compound	case	theory	remark	result
amorphous In-Ga-O with In:Ga = 1:5	Ga atom (bonded to 5 O; to 4 O without the defect; 3.79 Å from the defect) at an O vacancy (charge +2; the missing O was bonded to 3 Ga; nearest metals Ga at 1.9 Å, Ga at 1.9 Å, Ga at 2.0 Å, Ga at 3.5 Å and Ga at 3.6 Å)	LAK on r²SCAN geometries	such values missed their lab check; a learned potential made the glass; the sign means little, as η is near 1	C_Q(⁷¹Ga) -6.3 MHz
isolated Cr adatom on single-layer MoTe2	-	r²SCAN+rVV10	this method missed its lab check on metal adatoms; the program warned about an electronic state	Eb of the adatom relative to the free atom (negative = bound) -1.127 eV